First-principles data

## MnHgTe2 [P-3m1], lattice fixed to that of CdMnTe2
DFT-PBEsol results
mean nearest-neighbour distance: 2.847 Å
⟨dNN⟩ (Hg site, 8-fold coordination): 3.205 Å

## Co6MgGe6 [P6/mmm], uniaxial [11-20] strain of +3.6%, laterally clamped
DFT-r2SCAN results
mean nearest-neighbour distance: 2.424 Å
minimum distance from Mg to its nearest neighbors: 2.566 Å
maximum distance from Mg to its first-shell neighbors: 3.228 Å

## ordered Hf0.6Zr0.4N [Immm], (100) biaxial strain, ε∥ = +2%, ε⊥ = 0
DFT-r2SCAN results
mean nearest-neighbour distance: 2.277 Å
minimum distance from N to its nearest neighbors: 2.254 Å
maximum distance from N to its first-shell neighbors: 2.342 Å

## Cu2CdGeTe4 [I-4], +1.5% biaxial strain in the (110) plane, other dimensions held
DFT-PBE results
mean nearest-neighbour distance: 2.658 Å
minimum distance from Ge to its nearest neighbors: 2.717 Å
maximum distance from Ge to its first-shell neighbors: 2.727 Å

## RuLaKO4 [I4mm], (001) biaxial strain, ε∥ = +4.5%, ε⊥ = 0
DFT-PBEsol results
mean nearest-neighbour distance: 2.131 Å
minimum distance from K to its nearest neighbors: 2.496 Å
maximum distance from K to its first-shell neighbors: 2.866 Å

## copper(II) oxide, isolated sheet
DFT-PBEsol results
mean nearest-neighbour distance: 1.923 Å
vertical height h between the lowest and highest atoms: 0.499 Å
cell parameter a: 3.814 Å
⟨dNN⟩ (Cu site, 4-fold coordination): 1.923 Å

## Ge2Si5C [Pmm2], +3.6% shear strain between [010] and [001]
DFT-PBEsol results
mean nearest-neighbour distance: 2.157 Å
minimum distance from Si to its nearest neighbors: 1.914 Å
maximum distance from Si to its first-shell neighbors: 2.445 Å

## tetragonal perovskite lead titanium oxide, (001) biaxial strain, ε∥ = +2%, ε⊥ = 0
DFT-PBEsol results
mean nearest-neighbour distance: 2.009 Å
minimum distance from Pb to its nearest neighbors: 2.507 Å
maximum distance from Pb to its first-shell neighbors: 2.848 Å